Simulation summary

When S_O in B-niobium pentoxide (2-coordinate 8f site with Nb neighbors at d_mean = 1.94 Å, in the growth limit that most favors the defect, μ_S = -0.15 eV and μ_O = -2.71 eV taking the pure elements as zero) is calculated with r2SCAN with HSE06 band edges (remark: an unsure finite-size correction; not checked against measurements), the formation energy with Fermi level at valence band top (charge +6) is -13.26 eV.
When Na_Cd in wurtzite cadmium selenide (P6_3mc) is calculated with HSE06 (remark: a charge may not be stable; not checked against measurements), the highest stable charge is 1 e.
We ran r2SCAN+rVV10 on (In, Cl) co-doped rutile TiO2 with 2 In replacing Ti and 2 Cl replacing O in 8 formula units (lowest arrangement found, stress-free, space group Imma) (remark: not checked against measurements) and found that its share of Cl in the valence band edge is 0.48, its share of O in the valence band edge is 0.48, its share of Ti in the conduction band edge is 0.73, its share of In in the conduction band edge is 0.19 and its share of O in the conduction band edge is 0.08.
When the gas-phase reaction Si2H6 + HF → SiH2(SiH3)F + H2 is calculated with ωB97M-V//PBE0-D3(BJ), the reaction enthalpy at 298 K is -103.5 kJ/mol, the Gibbs energy of reaction at 298 K and 1 bar is -101 kJ/mol, the Gibbs energy of reaction at 500 K and 1 bar is -100 kJ/mol and the Gibbs energy of reaction at 700 K and 1 bar is -99 kJ/mol.
When InEt3 adsorbed on bare amorphous InGaZnO4 (coverage 0.86 per nm², reacted: split into InC4H10 (on O) and C2H5 (on In), 1 In-C bond opened) is calculated with r2SCAN+rVV10 (remark: not checked against measurements; one small patch, and a learned potential made the glass; other products may be lower), the reactive adsorption energy from the gas (negative if exothermic) is -2.98 eV.
When one He atom on free-standing pristine monolayer 1T-PtSe2 is calculated with r2SCAN+rVV10 (remark: r2SCAN+rVV10 missed its lab check on the few such cases measured; bonds of the sheet break open), the energy relative to the free gas (at the transition state for passing through) is 4.20 eV and the barrier to pass through the sheet from its physisorption well is 4.21 eV.
We ran r2SCAN+rVV10 on the Ru monomer on a monolayer of Co strained pseudomorphically to Cu(100) (remark: not checked against measurements; the adatom is metastable, as it's lower once it enters or rearranges the surface; the added element's arrangement is assumed) and found that its hopping diffusion barrier in the easiest direction is 0.737 eV and its barrier for exchange with a surface atom is 1.170 eV.
We ran HSE06 on K adatom on a freestanding h-BN monolayer (remark: the electrons may not be bound; such values missed their lab check) and found that its transition level above valence band (+1/0) is 3.22 eV and its transition level relative to the vacuum level (+1/0) is -3.34 eV.
We ran optB88-vdW//rev-vdW-DF2 on adsorbed HCO on Ru(0001) (remark: the same calculation in rev-vdW-DF2 missed its lab check; some starts fell apart, so it may be short-lived) and found that its formation energy (against CH4(g), H2O(g) and H2(g)) is 1.13 eV.
We ran HISS on a Si dangling bond back-bonded to three O atoms near the interface of SiO2 on the polar (0001) and (000-1) faces of 4H-SiC (4.6 Å into the amorphous SiO2 from interface 1, the Si face, (0001), of 4H-SiC against SiO2, total charge 0, reaction: Si• + HF → Si-F + H) (remark: one path at one site in one model; the released atom ends up bonded, not free; an end point may not be fully relaxed; more than one step, with one saddle converged; not checked against measurements) and found that its reverse barrier is 4.49 eV.
We ran r2SCAN + one-dimensional multiphonon theory with HSE06 coupling on Sb_N in beta-silicon nitride (P6_3/m) (N site with Si coordination number 3 and average bond distance 1.74 Å, supercell moment 0 μB for charge +2, 1 μB for charge +1, metastable atomic arrangement for charge +2) (remark: it has rearranged away from the named sites; one charge is never the lowest (negative U); depends on where the coupling is taken; such values missed their lab check badly, and real capture can be far faster) and found that its direct multiphonon capture cross-section at 300 K (hole capture at charge +1) is 8.2e-19 cm².
When magnesium and zirconium co-doped zinc blende GaN, 16.7 at.% Mg and 16.7 at.% Zr on the cation sublattice (relaxed lattice parameters and positions (zero stress), one Ga32Mg8Zr8N48 SQS, no configurational averaging) is calculated with r2SCAN+rVV10, the mean Bader charge of Ga is 1.62 e, the mean Bader charge of Zr is 2.27 e, the mean Bader charge of Mg is 1.69 e and the mean Bader charge of N is -1.74 e.